Simulation summary

Task: estimate the MACE-MPA-0 (machine-learned potential) result for the (110) surface of rock-salt ScN (Fm-3m) (12.7 Å film).
Answer: surface energy 2.5 J/m²

Q: What does PBE give for a KAg$_{3}$Se$_{2}$(100) slab (C2/m) (t$_{film}$ = 15.1 Å)?
A: The surface energy is 0.4 J/m².

Task: estimate the PBE result for a Ga$_{3}$PAsSb(100) slab (Imm2) (t$_{film}$ = 8.2 Å).
Answer: electron affinity 4.0 eV

Q: What does PBE+D3(BJ) give for the $\mathrm{P_{S}}$ defect (site 1 of 3) in Mo$_{2}$S$_{3}$Se (P3m1) (with 16.7% phosphorus)?
A: The lattice constant a is 3.186 Å, the lattice constant c is 12.00 Å, the mean distance from the doped site to its 3 nearest neighbours is 2.425 Å and the change in volume per atom is -1.436 %.

Q: What does r2SCAN give for the $\mathrm{Bi_{Se}}$ defect in K$_{2}$CdSe$_{2}$O$_{6}$ (R-3m) (1 out of 8)?
A: The lattice constant a is 5.782 Å, the lattice constant c is 18.92 Å, the mean distance from the doped site to its 3 nearest neighbours is 2.003 Å and the change in volume per atom is 2.535 %.

Task: estimate the PBEsol result for Ga$_{3}$AlIn$_{2}$N$_{6}$ (P31m).
Answer: transverse speed of sound in a polycrystal 3.738 km/s and elastic Debye temperature 535.5 K

Q: What does SevenNet-l3i5 (machine-learned potential) give for MnFeAl$_{2}$F$_{10}$ (C2/m)?
A: The shear modulus (Hill average) is 41.04 GPa, the Young's modulus (Hill average) is 107.3 GPa and the highest zone-centre vibration of the computed cell is 650.8 cm⁻¹.

Task: estimate the PBE result for LiSbTe$_{2}$ (P-3m1) (remark: without LO-TO splitting).
Answer: top optical phonon 233 cm⁻¹

Task: estimate the r2SCAN result for a monoclinic LiBO$_{2}$(010) slab (t$_{film}$ = 4.4 Å) (remark: doubtful: the cell's symmetry or starting geometry may have kept it from a lower structure).
Answer: electron affinity 1.7 eV

Q: What does MACE-MPA-0 (machine-learned potential) give for a Nb$_{2}$W$_{3}$(010) slab (Fmmm) (t$_{film}$ = 9.0 Å)?
A: The surface energy is 2.8 J/m².

Task: estimate the MACE-MPA-0 (machine-learned potential) result for a TaVWSi$_{6}$(110) slab (I4mm) (t$_{film}$ = 6.8 Å).
Answer: surface energy 1.8 J/m²

Q: What does LDA give for the (010) surface of Li2VMoO4 (C2/m) (5.5 Å film)?
A: The calculated band gap is 0.0 eV.